Computed values

## aqueous-phase Si-O bond breaking of the silylated oxide or low-k film cluster model Si(C2H5)(CH3)2-OSiH3 by HF, 3 further explicit waters, etchant at 1 mol/L, direct path with no adduct
PBE0-D3(BJ)/SMD//B3LYP-D4 results
remark: this method missed its lab check; the change with temperature is unreliable
per-bond log10 TST rate (rate in s⁻¹) for 1 M etchant at T = 80 °C: -5.0

## interstitial N2 in amorphous Ga-Zn-O (Ga:Zn = 1:2), mean over sites beside voids
r2SCAN + transition-state theory results
remark: a learned potential made the glass; not checked against measurements; a lower hop is often missed; one hop doesn't show how mobile it is
log10(Γ/s⁻¹) for N2 site-to-site hopping via the lowest barrier, q = 0, T = 100 °C: -8.4
log10(Γ/s⁻¹) for N2 site-to-site hopping via the lowest barrier, q = 0, T = 250 °C: -2.6
log10(Γ/s⁻¹) for N2 site-to-site hopping via the lowest barrier, q = 0, T = 400 °C: 0.6

## near-interface Ge vacancy in HfO2/Ge(001), 4.7 Å into the Ge from interface 1, the upper (001) face of Ge against HfO2, at a site bonded to 4 Ge
HISS results
remark: one site in one model; not converged with the cell's size; the same calculation in HSE06 missed its lab check
effective correlation energy U for defect charge q = 0: 0.27 eV
effective correlation energy U for defect charge q = -1: 0.11 eV
effective correlation energy U for defect charge q = -2: 0.53 eV
effective correlation energy U for defect charge q = -3: 0.37 eV

## amorphous multicomponent oxide with In, Ga and Zn cations in a mole ratio of 2:1:2, Zn atom (bonded to 4 O; 3.48 Å from the defect) at interstitial H (charge -1; as H on metal; nearest metals Zn at 1.6 Å, In at 1.9 Å, Ga at 3.4 Å, Zn at 3.5 Å and Zn at 3.5 Å)
HSE06 on r2SCAN geometries results
remark: such values missed their lab check; a learned potential made the glass; usually not the lowest form at this charge
nuclear quadrupole coupling constant C_Q of ⁶⁷Zn: 19.0 MHz

## Pd_4/TiO2(110) (rutile, clean surface), unreacted with the surface
r2SCAN+rVV10 results
remark: this method missed its lab check; depends on the slab's thickness
energy of the heaped or upright form relative to the flat-lying form: 0.06 eV

## bare GaSb(110) surface, reaction NH2N(CH3)2(g) → NH2* + N(CH3)2* (dissociative adsorption; NH2 goes to the Sb atom and N(CH3)2 to the Ga atom) at two bonded surface atoms (bare Ga and bare Sb), 1.58 nm² cell
r2SCAN+rVV10 results
new N-Sb bond length in the product: 2.24 Å
new N-Ga bond length in the product: 1.92 Å

## SiOC(CH3)(CHC(CH3)(O)) on the Co/Si termination of CoSi2(110)
rev-vdW-DF2 results
net adsorbate charge (Bader partitioning of the electron density): -0.85 e
work function change upon adsorption at one adsorbate per 1.21 nm²: -0.46 eV
upper end of the adsorbate's harmonic vibrational spectrum: 3052 cm⁻¹

## β-Si3N4(0001) (NH2: 6.0 nm⁻², NH: 6.0 nm⁻²), band of the Si-N stretch of NH2 bonded to Si (2 modes per cell) at the reacting site after the step N-H* + SiPh(OMe)3 → N-SiPh(OMe)2* + MeOH, 1.5 nm² cell
DFT (PBEsol) results
remark: not checked against measurements; the product may have lower forms
IR intensity per cell with the field normal to the surface: 21 km/mol

## c-Si, complex formed by B on a lattice site and S on a lattice site, in its lowest form at each charge
r2SCAN meta-GGA results
defect relaxation volume for q = 0: -12.5 Å^3
biaxial strain coefficient of the formation energy, (001) plane, tensile strain positive, charge state q = 0: 96 meV/%
strain sensitivity of the defect formation energy under [110] uniaxial tensile stress, signed minimum over orientations (q = 0): -1 meV/%
strain derivative of the defect formation energy for uniaxial stress along [110] (tensile strain positive), charge state 0, maximum over defect orientations: 91 meV/%

## tetragonal SrTiO3, Re substituting for Ti, net spin 0 μB at charge +3 and 1 μB at charge +2
r2SCAN meta-GGA results
remark: depends on the cell's size; may include a distortion of the host itself; such energies were too low in their lab check
vertical optical transition energy for electron ionization at q = +2: 1.50 eV
vertical optical emission energy, defect to valence band, charge +2 before capture: 0.80 eV

## amorphous multicomponent oxide with In, Ga and Zn cations in a mole ratio of 2:3:1, O atom (neighbours Zn at 1.97 Å (which has 4 O), Zn at 2.05 Å (6 O), In at 2.08 Å (6 O), In at 2.09 Å (5 O)), defect-free, quenched sample 1, 1 eV broadening, energy scale calibrated to ZnO's measured peak
r2SCAN with a full core hole results
remark: such values missed their lab check; a learned potential made the glass
O K-edge onset energy (σ = 0.25 Mb): 531.96 eV
normalized first moment of the O K-edge XAS spectrum over 528–548 eV: 538.69 eV
energy position of peak 1 of 3 in the O K-edge X-ray absorption near-edge structure: 536.4 eV
hν at the 2nd of 3 O K-edge absorption maxima: 539.0 eV
O K-edge absorption peak energy (3rd of 3 peaks): 546.5 eV

## Ga3≡N• dangling bond near the HfO2/GaN(0001) interface, 1.2 Å into the GaN from interface 2, the N face, (000-1), of GaN against HfO2, total charge 0, reaction: N• + H2 → N-H + H
RPBE results
remark: one path at one site in one model; the released atom ends up bonded, not free; not checked against measurements
forward energy barrier: 0.22 eV